Lu₂Sc₂InN₅ (No. 5)
functional: r2SCAN meta-GGA
reciprocal of the direction-averaged inverse hole effective mass: 0.449 m₀